Simulation summary

Compound, Space group, System, Theory, Remark, Electron effective mass [electron masses], observed
PbZrO3, Amm2, -0.8% biaxial strain in the (010) plane, DFT-LDA, -, 0.32, -
AgCl₆Cs₂Sb double perovskite, "Fm-3m, no. 225", strained +5.4% in shear between [110] and [001], BLYP, doubtful, 0.37, -
WMoS2Se2, P-6m2, -, PBE+D3(BJ), -, 0.50, -
BGa₂InN₄, "P3m1, no. 156", under 4 GPa, LAK, -, 0.24, -
MgCdZnS3, P3m1, -1.2% biaxial strain in the (0001) plane, DFT (PBE), -, 0.19, -
WMoS4, R3m, +3% uniaxial strain along [11-20], GFN1-xTB (tight binding), doubtful: it relaxed to a cell whose proportions differ from the given one's by over 8%, 0.83, -
cubic AgO₃Ta, -, "+4.5% (001) biaxial strain, out-of-plane dimension fixed", DFT-LDA, -, 0.32, -
AgLiClBr, P3m1, -, DFT (PBEsol), -, 0.34, -
GaP, "R-3m, no. 166", under 12 GPa, GLLB-SC, -, 0.28, "GaP (F-43m): electron mass = 0.25 m_e (n-type, cyclotron mass, B along [100], pulsed-field cyclotron resonance)"
ordered InTe₀.₂₅Se₀.₂₅S₀.₅, -, "isolated sheet, -1% in-plane uniaxial strain perpendicular to the shortest lattice vector", GLLB-SC, -, 0.24, -
Al₂AsInP₂, "Cm, no. 8", -, DFT (PBE), doubtful, 0.35, -
ordered In₀.₅GaAl₀.₅O₃, "R3, no. 146", -, PW91, -, 0.22, -
GaO₃Sc, "R32, no. 155", constrained to the ScAlO₃ lattice, r2SCAN meta-GGA, -, 0.60, -
ordered InGa₀.₅Al₀.₅O₃, "P-6m2, no. 187", -, r2SCAN meta-GGA, -, 0.26, -
ordered Sc₀.₃₇₅Ga₀.₂₅Al₀.₃₇₅N, "Pm, no. 6", -, r2SCAN meta-GGA, -, 0.31, -
C₅Si₄Zr, "R3m, no. 160", -, DFT (PBE), -, 0.77, -